Simulation summary

compound & system & theory & remark & quadrupole coupling C_Q of ⁶⁷Zn [MHz] & field-gradient asymmetry η \\
\hline
InGaZnO$_{4}$ in the amorphous phase & Zn atom (bonded to 4 O; 3.50 Å from the defect) at interstitial H (charge -1; as H on metal; nearest metals Zn at 1.7 Å, Zn at 1.7 Å, Ga at 2.2 Å, In at 2.8 Å and In at 3.0 Å) & r²SCAN & such values missed their lab check; a learned potential made the glass; usually not the lowest form at this charge & 22.4 & 0.34 \\